Simulation summary

When Zr4IrRh2Co (Pm) is calculated with r2SCAN, the lattice constant a is 5.268 Å, the lattice constant b is 4.414 Å, the lattice constant c is 6.084 Å, the density is 9.648 g/cm³, the mean distance to the nearest neighbour is 2.600 Å and the mean distance from Rh to its 11 nearest neighbours is 2.869 Å. When Pd9GaSn2 (I4mm) is calculated with PBEsol, the density of states within about 0.4 eV of the Fermi level is 0.419 states/eV per atom. We ran BEEF-vdW on a substitutional Cd impurity at the Cu site (site 1 of 2) in Cu2NiO4Sn (P2/m, monoclinic) (1 in 8) (remark: doubtful: the moment doesn't fit the electron count, so bands are partly filled on this k-mesh) and found that its net spin moment of the cell is 7.722 μB and its largest spin moment on one atom is 1.516 μB. When the (110) surface of Fe2CoPtNi2 (P4mm) (3.6 Å film) is calculated with PBEsol, the mean distance to the nearest neighbour is 2.390 Å, the distance between the film's outermost nuclei is 1.931 Å and the shortest distance between two atoms is 2.342 Å. We ran r2SCAN+SOC on CdSnS2 (P63mc) and found that its hole mass (harmonic mean over directions) is 0.992 m_e. When Al6GaInN8 (P3m1, trigonal) is calculated with OFR2 (remark: doubtful: it includes the strain energy of another functional's geometry), the energy of formation is -1.22 eV/atom. We ran PBEsol on a substitutional Re impurity at the Ni site in barium nickel trioxide (BaNiO3) (P63mc, hexagonal) (1 in 6) and found that its net spin moment of the cell is 3 μB and its largest spin moment on one atom is 1.072 μB. We ran vdW-DF3-opt1 on a substitutional Sn impurity at the Ta site in D022 tantalum trialuminide (I4/mmm, tetragonal) (1 in 9) and found that its density of states within about 0.4 eV of the Fermi level is 0.305 states/eV per atom. We ran SevenNet-l3i5 (machine-learned potential) on Al2GeO6Si (P31m, trigonal) and found that its volume is 11.7 Å³/atom. We ran PET-MAD-S 1.6 (machine-learned potential) on Y2Sc2CSb2 (I4/mmm) and found that its lowest optical phonon at the zone centre (negative if imaginary) is 79.34 cm⁻¹. When the (010) face of alpha-lithium azide (9.9 Å film) is calculated with HISS, the calculated smallest direct gap is 5.797 eV. When GaLaRh (P4/nmm, tetragonal) is calculated with r2SCAN, the energy of formation is -0.84 eV/atom. We ran r2SCAN on the (010) face of Cd4HgS4Se (Cm, monoclinic) (6.2 Å film) and found that its electron affinity is 4.11 eV. When neutral B at an interstitial site in Al2CuNi2Ti (Amm2, orthorhombic) (24-atom cell) is calculated with HSE06, the density of states within about 0.4 eV of the Fermi level is 0.448 states/eV per atom. We ran PBEsol on Mg3ZnO4 (Cmmm) and found that its calculated band gap is 3.32 eV. When a neutral Pt vacancy in GeMgPdPt (F-43m, cubic) (32-atom cell, from the pure elements) is calculated with LAK (remark: doubtful: it includes the strain energy of another functional's geometry), the defect formation energy is 0.87 eV. When a sheet of TaWMo3S10 (Cm) (2 layers) is calculated with HSE12s, the density of states within about 0.2 eV of the Fermi level is 0.195 states/eV per atom. When a (11-20)-oriented slab of AlCoIr2 (about 8 Å thick) is calculated with LDA, the density of states within about 0.2 eV of the Fermi level is 1.204 states/eV per atom, the spin polarisation near the Fermi level is -16.97 % and the largest spin moment on one atom is 1.235 μB. When Hf3S2Se6Ti (C2/m, monoclinic) is calculated with optPBE-vdW (remark: doubtful: the gap is so narrow that the bands may be crossed or inverted), the calculated band gap is 0.11 eV. We ran LDA on the (010) face of Au3Sn2 (Fdd2, orthorhombic) (7.0 Å film) and found that its calculated band gap is 0.00 eV. When a neutral Sc-on-Cu antisite in Cu4P2Sc (P42/mnm, tetragonal) (28-atom cell) is calculated with LDA, the density of states within about 0.4 eV of the Fermi level is 0.285 states/eV per atom. We ran r2SCAN+rVV10 on Mn2CoIn (F-43m) (remark: doubtful) and found that its density of states within about 0.4 eV of the Fermi level is 0.438 states/eV per atom, its spin polarisation near the Fermi level is 20.61 % and its largest spin moment on one atom is 3.842 μB. We ran HSE06 on AlTi2 (P-62m, hexagonal) and found that its density of states within about 0.4 eV of the Fermi level is 0.439 states/eV per atom. When a substitutional Fe impurity at the Ru site in AgCRuSc2 (P4/mmm, tetragonal) (1 in 6) is calculated with PBEsol, the substitution energy is 0.04 eV.